According to r2SCAN, monoclinic Li₄NiN₂ (Cm) has a net magnetic moment μ of 0.3 μ_B/atom. According to r2SCAN, LiMnAuGa (F-43m) has a net magnetic moment μ of 1.0 μ_B/atom.